## Ga3PAs2 (space group Cc)
GFN1-xTB (tight binding) results
ΔE vs. Imm2 order: -0.202 meV atom⁻¹

## HfTi2VS8 (space group P2/m)
DFT (PBEsol) results
average volume per atom: 18.3 Å^3/atom